Relaxed structures from a DFT study of Si on B's site at the As core of the 30° Shockley partial in BAs (F-43m)

They can include metastable forms and reference structures, such as a clean host or a free molecule. Learned potentials proposed many of the starting structures, and made any amorphous part.

The defect in the dipole's cell (As288B287Si, charge +1), relaxed in r2SCAN:
576
Lattice="18.0959 -16.6167 0.8433 17.1672 16.6167 -0.6945 0 0 13.5337" pbc="T T T"
As 10.561 7.96 -0.262
B 10.567 5.862 -0.226
B 12.535 8.64 -0.166
B 24.258 8.634 -0.213
B 14.586 3.107 -0.055
As 14.532 5.179 -0.111
As 20.399 5.176 -0.092
B 16.487 5.866 -0.09
B 22.337 5.873 -0.138
As 16.466 7.937 -0.103
As 22.318 7.933 -0.148
B 18.422 8.621 -0.1
As 12.548 10.723 -0.146
As 18.424 10.691 -0.077
B 14.525 11.399 -0.084
B 20.377 11.374 -0.096
As 18.511 2.414 -0.019
B 20.445 3.109 -0.046
As 20.4 13.442 -0.04
As 14.569 13.473 -0.016
B 16.544 14.164 0.008
As 16.665 -0.352 0.089
B 12.804 0.333 0.078
B 18.594 0.343 0.068
B 22.654 -2.404 0.224
As 10.912 -0.39 0.153
B 10.941 -2.475 0.255
As 24.711 -5.842 0.383
B 9.052 -5.308 0.4
As 9.056 -3.289 0.396
As 26.688 -3.012 0.423
As 7.09 -5.941 0.496
B 26.685 -5.123 0.473
B 5.173 -2.487 0.607
As 5.222 -0.388 0.747
B 28.709 -2.372 0.775
B 3.341 0.343 0.825
As 34.766 -0.359 0.974
B 32.852 0.354 1.019
As 3.54 2.428 1.01
B 5.547 3.12 1.135
As 28.852 -0.293 1.156
As 5.6 5.203 1.17
B 29.111 3.185 1.296
As 29.136 5.233 1.323
B 7.587 5.865 1.33
B 25.251 5.91 1.442
As 25.239 7.957 1.449
B 9.571 8.668 1.394
As 9.682 2.368 1.525
As 27.178 2.522 1.487
As 11.575 5.176 1.502
As 23.322 5.192 1.54
As 13.521 7.948 1.543
As 21.435 2.421 1.646
B 11.63 3.097 1.577
B 23.36 3.127 1.583
As 17.473 5.174 1.611
B 13.537 5.87 1.561
B 19.419 5.863 1.6
As 19.397 7.93 1.588
B 15.486 8.631 1.584
B 21.344 8.616 1.557
As 15.495 10.705 1.609
As 21.342 10.677 1.576
B 17.458 11.39 1.626
As 8.098 -0.566 1.748
B 21.532 0.35 1.729
As 15.581 2.413 1.664
B 17.524 3.105 1.661
As 17.496 13.464 1.687
B 19.454 14.156 1.677
As 13.752 -0.362 1.804
As 19.601 -0.347 1.762
As 25.397 -0.292 1.753
B 9.911 0.311 1.811
B 15.681 0.342 1.771
As 15.777 -14.172 1.859
B 17.728 -13.47 1.856
As 17.789 -11.398 1.909
B 19.752 -10.707 1.929
B 15.863 -7.943 1.946
As 15.849 -5.876 1.934
B 17.795 -5.182 1.923
As 11.916 -3.146 1.949
As 17.752 -3.112 1.873
B 13.84 -2.433 1.886
B 19.696 -2.417 1.871
B 13.911 -10.697 1.958
As 13.917 -8.636 1.976
As 19.774 -8.63 1.952
B 21.734 -7.93 2.005
As 21.733 -5.856 1.98
B 11.946 -5.213 1.99
B 23.699 -5.165 2.039
As 23.666 -3.087 1.967
B 25.62 -2.354 2.023
As 25.698 -8.651 2.145
B 10.023 -7.984 2.077
As 10.017 -5.936 2.083
B 8.07 -2.573 2.076
As 27.679 -5.849 2.21
B 6.119 -5.261 2.212
As 6.13 -3.209 2.249
B 27.166 0.571 2.174
B 29.666 -5.19 2.378
B 6.347 0.313 2.413
As 29.705 -3.11 2.451
B 31.708 -2.44 2.527
As 2.379 -0.365 2.502
B 0.462 0.348 2.549
As 31.9 -0.355 2.696
B 30.024 0.35 2.776
As 6.556 2.385 2.798
As 30.074 2.453 2.929
B 28.166 5.921 3.035
B 8.586 3.034 3.104
B 26.205 3.286 3.138
As 8.584 5.144 3.065
As 26.206 5.289 3.131
As 10.557 7.956 3.121
B 10.561 5.858 3.156
B 22.344 5.871 3.245
As 22.322 7.932 3.235
B 12.531 8.64 3.219
B 24.266 8.622 3.17
As 12.544 10.725 3.241
As 12.634 2.403 3.312
As 24.325 2.458 3.278
B 14.583 3.104 3.333
B 20.453 3.107 3.336
As 14.53 5.177 3.273
As 20.404 5.175 3.29
B 16.486 5.865 3.294
As 16.467 7.937 3.28
B 18.422 8.623 3.283
As 18.428 10.694 3.305
B 14.521 11.4 3.303
B 20.383 11.38 3.285
As 20.415 13.452 3.337
B 18.615 0.344 3.446
B 24.361 0.369 3.391
As 18.518 2.414 3.363
As 14.563 13.475 3.374
B 16.537 14.166 3.396
As 18.694 -14.177 3.526
As 16.683 -0.351 3.467
As 22.476 -0.334 3.46
B 12.746 0.333 3.482
B 14.839 -13.463 3.577
B 20.671 -13.475 3.55
As 14.875 -11.395 3.629
As 20.729 -11.401 3.618
B 16.824 -10.703 3.611
As 16.838 -8.633 3.634
B 18.791 -7.942 3.639
As 18.781 -5.87 3.625
B 14.868 -5.189 3.625
B 20.734 -5.176 3.649
As 14.829 -3.121 3.579
As 20.692 -3.106 3.59
B 10.928 -2.462 3.642
B 16.763 -2.422 3.553
B 22.64 -2.404 3.612
As 10.815 -0.396 3.557
B 22.705 -10.714 3.686
As 11.004 -8.653 3.743
As 22.73 -8.629 3.705
B 12.943 -7.951 3.679
As 12.931 -5.89 3.669
B 24.706 -7.945 3.801
As 24.712 -5.848 3.764
B 9.028 -5.244 3.788
As 9.017 -3.177 3.785
As 26.701 -3.028 3.8
As 7.09 -5.939 3.88
B 26.689 -5.133 3.854
B 5.204 -2.485 3.985
B 27.227 0.566 3.998
B 28.735 -2.39 4.137
As 5.339 -0.399 4.096
B 3.412 0.339 4.18
As 34.745 -0.357 4.38
As 28.983 -0.318 4.416
B 32.824 0.352 4.431
As 3.553 2.427 4.381
B 5.55 3.111 4.458
As 5.598 5.194 4.538
B 29.127 3.194 4.645
As 27.209 2.514 4.717
As 29.142 5.238 4.696
B 7.583 5.86 4.705
B 9.567 8.666 4.778
As 9.631 2.356 4.893
As 11.564 5.167 4.884
As 23.319 5.194 4.933
B 13.532 5.864 4.944
B 25.249 5.913 4.855
As 13.519 7.943 4.925
As 25.239 7.959 4.852
B 21.342 8.614 4.939
As 25.523 -0.278 5.012
As 15.587 2.413 5.043
As 21.431 2.422 5.039
B 11.604 3.085 4.953
B 17.528 3.105 5.042
B 23.354 3.129 4.974
As 17.474 5.174 4.993
B 19.42 5.863 4.981
As 19.397 7.929 4.97
B 15.485 8.627 4.967
As 15.496 10.702 4.99
As 21.339 10.674 4.959
B 17.46 11.388 5.007
B 15.692 0.342 5.14
B 21.513 0.35 5.138
As 17.501 13.462 5.065
B 19.461 14.155 5.053
As 15.778 -14.173 5.245
B 17.739 -13.471 5.233
As 13.77 -0.362 5.167
As 19.589 -0.346 5.165
B 9.801 0.299 5.246
As 17.79 -11.399 5.292
B 13.913 -10.693 5.337
B 19.754 -10.707 5.31
As 19.776 -8.631 5.334
B 15.862 -7.941 5.329
As 15.848 -5.874 5.318
B 17.793 -5.181 5.307
As 11.92 -3.147 5.324
As 17.75 -3.112 5.259
As 23.679 -3.077 5.344
B 13.844 -2.433 5.263
B 19.692 -2.416 5.258
As 13.918 -8.633 5.359
B 10.023 -7.986 5.449
B 21.741 -7.94 5.378
As 10.019 -5.939 5.445
As 21.739 -5.86 5.358
B 11.948 -5.214 5.367
B 23.705 -5.161 5.418
B 25.645 -2.342 5.386
As 25.696 -8.656 5.525
B 8.044 -2.572 5.541
As 27.675 -5.849 5.596
B 6.114 -5.268 5.598
As 6.117 -3.221 5.644
B 29.658 -5.185 5.767
As 29.692 -3.101 5.846
B 6.235 0.328 5.842
B 31.689 -2.433 5.918
As 8.039 -0.568 5.902
As 2.409 -0.367 5.858
B 0.493 0.348 5.913
As 31.801 -0.342 6.109
As 6.528 2.396 6.138
B 29.852 0.384 6.198
As 30.024 2.465 6.316
As 8.578 5.144 6.445
B 28.172 5.909 6.417
B 8.573 3.039 6.481
B 26.267 3.116 6.511
As 26.241 5.198 6.508
B 10.557 5.856 6.538
As 10.556 7.954 6.502
B 22.337 5.873 6.629
As 22.318 7.933 6.619
B 12.532 8.637 6.6
B 24.258 8.633 6.554
As 12.546 10.721 6.62
B 24.511 0.382 6.739
As 12.644 2.403 6.683
As 18.512 2.414 6.748
As 24.347 2.44 6.654
B 14.589 3.107 6.71
B 20.446 3.109 6.721
As 14.532 5.178 6.655
As 20.399 5.176 6.675
B 16.487 5.866 6.676
As 16.467 7.937 6.663
B 18.422 8.621 6.667
As 18.424 10.691 6.689
B 14.523 11.398 6.682
B 20.377 11.374 6.668
As 20.4 13.443 6.721
As 14.569 13.472 6.749
As 22.558 -0.335 6.82
B 12.805 0.332 6.844
B 18.594 0.343 6.835
B 16.543 14.164 6.772
As 18.703 -14.177 6.901
B 20.677 -13.478 6.923
B 16.757 -2.422 6.938
As 10.913 -0.39 6.916
As 16.665 -0.352 6.855
B 14.816 -13.469 6.958
As 14.866 -11.398 7.012
As 20.732 -11.403 6.997
B 16.82 -10.705 6.992
As 16.837 -8.633 7.015
B 18.791 -7.942 7.019
As 18.783 -5.869 7.007
B 14.864 -5.189 7.01
B 20.738 -5.174 7.026
As 14.823 -3.121 6.964
As 20.699 -3.102 6.969
B 10.942 -2.476 7.02
B 22.654 -2.404 6.99
B 22.707 -10.719 7.06
As 10.997 -8.653 7.127
As 22.731 -8.632 7.083
B 12.94 -7.954 7.063
As 12.925 -5.891 7.054
As 24.71 -5.848 7.147
B 24.705 -7.946 7.181
B 9.054 -5.311 7.164
B 26.683 -5.127 7.239
As 9.058 -3.295 7.155
As 26.687 -3.014 7.189
As 7.091 -5.942 7.263
B 5.175 -2.489 7.366
B 28.707 -2.373 7.542
As 5.223 -0.392 7.489
B 3.341 0.341 7.591
As 34.765 -0.359 7.733
B 32.851 0.353 7.782
As 3.537 2.425 7.766
B 5.541 3.116 7.806
As 28.852 -0.294 7.922
As 5.597 5.199 7.921
B 29.111 3.185 8.062
As 29.136 5.233 8.089
B 7.583 5.862 8.087
B 25.251 5.91 8.21
As 25.239 7.957 8.216
B 9.569 8.666 8.159
As 9.683 2.364 8.257
As 27.178 2.522 8.253
B 11.632 3.094 8.329
B 23.36 3.127 8.35
As 11.573 5.173 8.263
As 23.322 5.192 8.308
B 13.536 5.869 8.327
As 13.52 7.946 8.308
B 21.344 8.616 8.323
As 21.341 10.678 8.341
As 15.581 2.412 8.429
As 21.435 2.421 8.413
B 17.524 3.105 8.428
As 17.473 5.174 8.378
B 19.419 5.863 8.367
As 19.397 7.93 8.354
B 15.485 8.629 8.35
As 15.494 10.703 8.375
B 17.456 11.388 8.391
B 19.45 14.146 8.438
As 8.111 -0.594 8.494
As 19.601 -0.347 8.528
As 25.397 -0.292 8.52
B 15.681 0.342 8.538
B 21.532 0.35 8.496
As 17.492 13.46 8.452
As 15.777 -14.172 8.615
B 17.728 -13.47 8.599
As 17.752 -3.112 8.64
B 19.696 -2.417 8.637
As 13.752 -0.362 8.57
B 9.911 0.308 8.575
As 17.789 -11.398 8.671
B 13.911 -10.697 8.724
B 19.753 -10.706 8.687
As 13.917 -8.636 8.742
As 19.773 -8.629 8.714
B 15.862 -7.943 8.712
B 21.734 -7.93 8.749
As 15.849 -5.875 8.7
As 21.733 -5.857 8.737
B 17.795 -5.182 8.689
As 11.916 -3.146 8.715
As 23.666 -3.087 8.732
B 13.84 -2.433 8.653
B 10.023 -7.984 8.843
As 10.017 -5.936 8.849
B 11.946 -5.213 8.756
B 23.698 -5.166 8.802
B 8.076 -2.59 8.839
B 25.62 -2.354 8.789
As 25.696 -8.653 8.907
B 27.166 0.571 8.941
As 27.679 -5.85 8.975
B 6.118 -5.26 8.979
As 6.131 -3.208 9.013
B 29.666 -5.191 9.144
B 6.357 0.261 9.14
As 29.705 -3.111 9.218
B 31.709 -2.44 9.293
As 2.367 -0.383 9.254
B 0.455 0.345 9.311
As 6.653 2.31 9.374
As 31.9 -0.355 9.461
B 30.024 0.35 9.542
As 30.075 2.453 9.694
As 8.585 5.148 9.823
B 28.167 5.921 9.802
B 8.626 3.034 9.854
B 26.206 3.286 9.905
As 26.206 5.289 9.899
B 10.564 5.858 9.921
As 10.559 7.958 9.886
B 24.266 8.623 9.937
As 24.325 2.458 10.045
As 14.529 5.177 10.039
B 22.344 5.871 10.012
As 16.466 7.937 10.046
As 22.322 7.932 10.002
B 12.533 8.64 9.985
B 18.422 8.623 10.05
As 12.545 10.726 10.007
As 12.631 2.401 10.074
As 18.517 2.414 10.13
B 14.582 3.104 10.098
B 20.452 3.107 10.103
As 20.404 5.175 10.057
B 16.485 5.865 10.06
As 18.427 10.694 10.072
B 14.521 11.399 10.07
B 20.383 11.38 10.052
As 14.563 13.475 10.14
As 20.413 13.452 10.104
As 16.683 -0.351 10.235
As 22.476 -0.335 10.227
B 12.746 0.331 10.249
B 18.615 0.344 10.213
B 24.361 0.369 10.158
B 16.537 14.164 10.163
As 18.666 -14.177 10.275
B 14.842 -13.463 10.339
B 20.631 -13.47 10.281
As 14.828 -3.121 10.346
B 16.763 -2.422 10.32
As 10.816 -0.398 10.322
As 14.875 -11.395 10.395
As 20.72 -11.395 10.383
B 16.825 -10.704 10.375
B 22.691 -10.681 10.42
As 16.838 -8.633 10.399
B 12.943 -7.951 10.446
B 18.792 -7.942 10.403
As 12.931 -5.89 10.437
As 18.781 -5.87 10.391
B 14.868 -5.189 10.392
B 20.735 -5.178 10.412
As 20.693 -3.108 10.356
B 10.929 -2.463 10.409
B 22.64 -2.404 10.378
As 11.004 -8.653 10.511
As 22.722 -8.604 10.454
As 24.713 -5.843 10.529
B 24.709 -7.939 10.562
As 7.089 -5.938 10.647
B 9.029 -5.247 10.555
B 26.691 -5.13 10.619
As 9.02 -3.183 10.552
As 26.702 -3.026 10.566
B 5.204 -2.483 10.753
B 27.228 0.566 10.764
B 28.736 -2.389 10.903
As 5.338 -0.387 10.857
B 3.379 0.29 10.941
As 34.742 -0.358 11.146
As 3.366 2.361 11.141
As 28.985 -0.317 11.183
B 32.822 0.352 11.198
Si 5.562 3.095 11.233
As 5.607 5.389 11.314
B 29.13 3.193 11.412
As 27.211 2.514 11.484
As 29.143 5.237 11.463
B 7.626 5.899 11.477
B 9.582 8.682 11.545
B 25.249 5.913 11.622
As 25.239 7.959 11.62
As 9.641 2.349 11.664
B 11.61 3.085 11.719
B 23.354 3.129 11.741
As 11.566 5.168 11.651
As 23.319 5.194 11.7
B 13.533 5.864 11.711
B 19.419 5.863 11.748
As 13.519 7.943 11.692
As 19.396 7.929 11.737
B 15.485 8.627 11.734
B 21.342 8.615 11.706
As 21.338 10.675 11.727
As 25.524 -0.278 11.779
As 15.584 2.413 11.81
As 21.431 2.421 11.805
B 17.525 3.105 11.809
As 17.474 5.174 11.76
As 15.496 10.701 11.758
B 17.459 11.386 11.774
As 17.497 13.458 11.834
B 19.457 14.144 11.825
As 13.769 -0.361 11.935
As 19.589 -0.347 11.932
B 15.691 0.342 11.907
B 21.513 0.35 11.905
As 15.774 -14.173 12.012
B 17.733 -13.471 12.001
As 17.75 -3.112 12.026
B 13.843 -2.433 12.031
B 19.692 -2.418 12.025
B 9.803 0.293 12.013
As 17.787 -11.399 12.059
B 13.915 -10.694 12.104
B 19.749 -10.703 12.077
As 13.919 -8.634 12.126
As 19.773 -8.627 12.101
B 15.864 -7.942 12.096
B 21.738 -7.934 12.144
As 15.849 -5.875 12.085
As 21.738 -5.855 12.125
B 11.948 -5.213 12.134
B 17.794 -5.182 12.074
As 11.92 -3.147 12.092
As 23.68 -3.076 12.111
B 10.023 -7.985 12.217
As 10.019 -5.938 12.215
B 23.706 -5.16 12.185
B 25.645 -2.342 12.152
As 25.715 -8.625 12.294
B 8.046 -2.578 12.308
As 27.681 -5.838 12.363
B 6.112 -5.266 12.366
As 6.115 -3.217 12.414
B 29.663 -5.18 12.534
As 29.695 -3.097 12.614
As 2.399 -0.385 12.639
B 6.243 0.307 12.629
B 31.691 -2.431 12.685
As 8.046 -0.581 12.674
B 0.487 0.345 12.685
As 31.803 -0.341 12.877
B 29.853 0.384 12.965
As 6.646 2.335 13.105
As 30.026 2.466 13.084
As 8.59 5.153 13.226
B 28.173 5.908 13.184
B 8.642 3.042 13.29
B 26.268 3.116 13.277
As 26.241 5.198 13.275
As 24.347 2.44 13.42
B 24.511 0.382 13.506
As 12.639 2.403 13.457
As 22.558 -0.335 13.587
As 18.675 -14.177 13.687
B 14.818 -13.469 13.73
B 20.638 -13.475 13.723
As 14.823 -3.121 13.731
As 20.7 -3.103 13.737
B 16.757 -2.422 13.704
As 14.867 -11.398 13.78
As 20.724 -11.396 13.766
B 16.82 -10.706 13.762
As 16.837 -8.634 13.784
B 12.94 -7.954 13.83
B 18.792 -7.941 13.789
As 12.925 -5.891 13.821
As 18.784 -5.869 13.775
B 14.864 -5.189 13.777
B 20.739 -5.175 13.797
B 22.693 -10.682 13.865
As 10.998 -8.653 13.894
As 22.724 -8.605 13.866
B 24.71 -7.938 13.954
